Simulation summary

Within r2SCAN+rVV10, the TiN/Al0.67Sc0.33N/TiN stack in short circuit ((0001)-oriented wurtzite film, Ti-terminated (111) electrodes) (8 cation planes thick, ordered alloy with zigzag chains of the rarer cation, rock-salt TiN strained to fit the film, abrupt single-domain model, polarized from bottom to top, with one added H atom in the layer of cation plane 6 from the bottom, one per 55 Å², neutral cell) (remark: not checked against measurements; the electrode is strained by up to 5.6%) is found to have a formation energy of the added H, relative to H2 at 0 K, uncorrected of 1.20 eV, a Bader electron transfer from the defect to the bottom electrode atoms of 0.16, an electrons transferred from defect to top-electrode atoms (Bader) of -0.01 and a Bader charge of the added H of 0.36 e.
Within harmonic transition-state theory on r2SCAN+rVV10//rev-vdW-DF2, AlH(CH3)2* → Al(CH3)2* + H* over Al-terminated RuAl(100) in the presence of 11.2 CO per nm² (1.07 nm² cell) (remark: the same calculation in rev-vdW-DF2 missed its lab check on clean surfaces' barriers; an adsorbed state may be short-lived; the surface itself rearranges; the layer rearranges into a higher form than its reference, and a lower one may exist) is found to have a log10 k_f(200 °C) in s⁻¹ of -0.7, a log10 k_f(300 °C) in s⁻¹ of 1.1 and a log10 k_f(400 °C) in s⁻¹ of 2.4.
Within DD-r2SCAN, the point defect N_O in cubic Y2O3 (net spin 1 μB at charge +4 and 2 μB at charge +3, in a metastable form at charge +3) (remark: it has rearranged away from the named sites; one charge is never the lowest (negative U)) is found to have a (+3/+4) level relative to the valence band maximum of 3.49 eV and a (+3/+4) level's depth below the conduction band minimum of 3.32 eV.
the decomposition of adsorbed SiH3N(C(CH3)(NCH(CH3)2))(CH(CH3)2) to adsorbed N,N'-diisopropylacetamidinate and adsorbed SiH3 on the silicon-terminated (111) surface of CoSi2 (iPr-amd: N,N'-diisopropylacetamidinate) was studied in harmonic transition-state theory on optB88-vdW//rev-vdW-DF2 (remark: the same calculation in rev-vdW-DF2 missed its lab check on barriers; a lower, chelated state may have been missed), where its log10 k_f(200 °C) in s⁻¹ equals 4.7, its log10 k_f(300 °C) in s⁻¹ equals 6.1 and its log10 k_f(400 °C) in s⁻¹ equals 7.1.
Within r2SCAN ΔSCF on r2SCAN+rVV10 geometries, a C atom (in C6H18N3Ta; bonded to 3 H and N; one of 6 alike) of the adsorbed product of the step O-H* + O-Ta(NMe2)4* → (O)2Ta(NMe2)3* + HNMe2 (earlier: Ta(NMe2)5 binds at O-H and loses NMe2 as HNMe2) on amorphous Ta2O5 with 4.7 OH per nm² (coverage 0.79 per nm²) (remark: its lab check passed, but had no case like this; one small patch, and a learned potential made the glass; the surface is metastable, as it has a lower form; the product may have lower forms) is found to have a C 1s core ionization energy (relative to the vacuum level of the surface with no adsorbate, calibrated using one experimental peak) of 290.61 eV.
single Nb atom on free-standing monolayer 1H-WS2 with one S of the top layer substituted by O was studied in RPBE on r2SCAN+rVV10 geometries (remark: the same calculation in r2SCAN+rVV10 missed its lab check; a lower state that displaces an atom of the sheet isn't counted), where its binding energy at the most stable site, relative to the free atom (positive = bound) equals 1.86 eV and its most favourable site energy, adatom on the perfect sheet taken as zero equals -0.26 eV.
Within HSE06 on r2SCAN geometries, a Zn atom (bonded to 4 O; 2.82 Å from the defect) at an O vacancy (charge 0; the missing O was bonded to 1 In and 2 Zn; nearest metals Zn at 1.6 Å, Zn at 1.6 Å, In at 2.1 Å, Zn at 2.8 Å and In at 3.0 Å) in amorphous multicomponent oxide with In, Ga and Zn cations in a mole ratio of 1:1:2 (remark: such values missed their lab check; a learned potential made the glass) is found to have a ⁶⁷Zn quadrupolar coupling constant C_Q of 16.4 MHz.
Within r2SCAN ΔSCF on HSE06 geometries, an O atom (bonded to 2 Si at 1.59 to 1.60 Å with an angle of 133°; 3.0 Å from the defect's centre; 1.8 Å into the amorphous SiO2 from the interface at the C face (000-1) of 4H-SiC) at a C dangling bond (backed by three Si) with added F (charge 0; 0.2 Å into the 4H-SiC from the interface at the C face (000-1) of 4H-SiC) in a stack of SiO2 on the polar planes of SiC (4H polytype) (remark: atoms' shifts narrowly missed their lab check; one small model of the interface) is found to have an O 1s binding energy shift with respect to the same atom without the defect of -0.21 eV.
Within r2SCAN on r2SCAN+rVV10 geometries, reacted atomic O (turned into CH3O (with CH3 from the slab, on Si)) on a-SiO2 carrying 2.1 trimethylsilyloxy groups and 2.1 OH per square nanometre (coverage 0.69 per nm²) (remark: one small patch, and a learned potential made the glass; the surface is metastable, as it has a lower form; other products may be lower) is found to have a ΔE_vac relative to the adsorbate-free surface of 0.04 eV.
Within HSE06 on r2SCAN geometries, an O atom (bonded to 2 Ga and 1 Zn at 1.86 to 1.95 Å) in amorphous multicomponent oxide with In, Ga and Zn cations in a mole ratio of 2:3:1 (defect-free, quenched sample 7) (remark: such values missed their lab check; a learned potential made the glass) is found to have a ¹⁷O quadrupole coupling C_Q (eQV_zz/h) of 5.20 MHz.
Within HSE06-D3//r2SCAN+rVV10, SiMe4 adsorbed on fluorinated rutile SnO2(110), with 4.7 terminal F and 4.7 bridging F per nm² (coverage 0.78 per nm², intact) (remark: not checked against measurements; the gap nearly closes, so it's sensitive to the cell and method; depends on the slab's thickness; at best metastable, as a reacted form is lower in r2SCAN+rVV10) is found to have an E_ads (negative for stable adsorption) of -0.49 eV.
A Zn atom (bonded to 4 O; 2.11 Å from the defect) at an O vacancy (charge +2; the missing O was bonded to 4 Zn; nearest metals Zn at 2.1 Å, Zn at 2.6 Å, Zn at 2.8 Å, Zn at 2.9 Å and Ga at 3.5 Å) in amorphous In-Ga-Zn oxide (In:Ga:Zn = 1:3:6) was studied in LAK on r2SCAN geometries (remark: such values missed their lab check; a learned potential made the glass), where its ⁶⁷Zn quadrupolar coupling constant C_Q equals 30.4 MHz.
Within r²SCAN, an In atom (with a share of the trapped electrons; neighbours O at 2.06, 2.14 and 2.15 Å; nearest metal In at 2.80 Å; 5.17 Å from the defect) at interstitial H (charge -1; as a hydroxyl; nearest metals Zn at 2.3 Å, In at 2.4 Å, In at 2.5 Å, In at 3.0 Å and In at 3.2 Å) in amorphous In-Ga-Zn oxide (In:Ga:Zn = 3:1:1) (remark: a learned potential made the glass; it may ionize in a larger cell; metals trap two of the electrons, and in HSE06 such forms are almost never as stable as charge +1) is found to have a change in atomic-sphere s occupancy Δn_s (same atom, with the defect minus without) of 0.17.
An ordered monolayer of the alcohol C8H18O (R-OH → RO* + ½ H2, R = octyl) on pristine (111) facet of Ir (4.49 molecules per nm², 2 per cell) was studied in rev-vdW-DF2 (remark: this kind of calculation missed its lab check; such changes were mostly too negative), where its coating-induced work function change equals -1.07 eV.
Within r²SCAN, the point defect Re_W in W2C (#162) is found to have a Re Bader charge of 0.36 e, a local magnetic moment on Re of 0 μ_B, a relaxation volume of -0.8 Å^3 and a minimum Re-C distance of 2.06 Å.
Within B3LYP-D4/C-PCM, TS1 of W-O bond cleavage in the WO3 cluster model WO2(OH)-OWO2OH by H2O2 in water, with the O-O bond of H2O2 retained (3 further explicit waters, etchant at 1 mol/L, a path on which the metal first binds the new group; at this point: W-O forms) is found to have a magnitude of the imaginary frequency ν‡ of 96 cm^-1.